Within hybrid DFT (HSE06), the (110) surface of Cd2Mn3O8 (C2/m) (10.0 Å film) (remark: not the ground state) is found to have a calculated bandgap of 2.59 eV.